{"formula": "orthorhombic V5Co", "sg": "Cmmm", "case": "neutral missing vanadium atom (next to 4 Co and 4 V), 36-atom cell", "xc": "HISS", "DOS within ~0.4 eV of E_F [states/eV per atom]": 0.653}
{"formula": "NiAs-type MgTe", "sg": "P6_3/mmc", "case": "Ge on the Te site, 6.25% Ge", "measured": "undoped MgTe (phase not stated): band gap = 3.6 eV", "xc": "DFT-HSE06", "theoretical largest energy gap near the Fermi level [eV]": 0.740, "theoretical HOMO-LUMO energy gap ΔE_HL [eV]": 0.740, "M_tot per cell [Bohr magnetons]": 2, "largest local spin magnetic moment μ_spin [Bohr magnetons]": 0.522}
{"formula": "CaSiN2", "sg": "I-42d", "case": "(110) surface, 5.5 Å film", "xc": "DFT-PBEsol", "ionisation energy [eV]": 4.32}
{"formula": "trigonal Ta3W3C2N4", "sg": "P3m1", "case": "Cl on the N site (site 3 of 4), 1 in 16", "xc": "DFT-PBEsol", "substitution energy E_sub [eV]": 5.85}
{"formula": "tetragonal Mo5Pt4(110) surface", "sg": "I4/mmm", "case": "17.7 Å film", "xc": "DFT-r2SCAN", "surface energy per unit area [J/m²]": 2.28}
{"formula": "orthorhombic RbO4Br", "sg": "Pnma", "xc": "rev-vdW-DF2", "theoretical largest energy gap near the Fermi level [eV]": 3.748, "theoretical HOMO-LUMO energy gap ΔE_HL [eV]": 3.748}
{"formula": "monoclinic Ga8P3As5", "sg": "Cm", "case": "Se on the P site (site 3 of 3), 1 in 6", "xc": "DFT-HSE06", "theoretical largest energy gap near the Fermi level [eV]": 1.378, "theoretical HOMO-LUMO energy gap ΔE_HL [eV]": 0.000}
{"formula": "tetragonal Ta8VMo3", "sg": "I4mm", "xc": "HISS", "theoretical bandgap energy [eV]": 0.00}